Calculated properties

Q: What does r2SCAN+rVV10 give for the reaction SiH4(g) → SiH3* + H* (dissociative adsorption; SiH3 goes to the Ga atom and H to the Sb atom) at two bonded surface atoms (bare Ga and bare Sb) on adsorbate-free GaSb(110) (1.58 nm² surface cell)?
A: The d(Si–Ga) at the TS (bond formed) is 2.52 Å, the d(H–Sb) at the TS (bond formed) is 2.12 Å, the TS bond length of the Si–H bond that is cleaved is 2.00 Å and the lower bound on the size of the imaginary frequency along the reaction coordinate at the TS is 648 cm-1.